{"formula": "SnSi5C6", "sg": "P31m", "xc": "r²SCAN", "average volume per atom [A^3/atom]": 11.1}
{"formula": "MoZrK2O6", "sg": "P4/mmm", "case": "pressurized to 2 GPa", "xc": "SCAN", "average DOS within approximately ±0.2 eV of the Fermi level [states/eV per atom]": 0.106}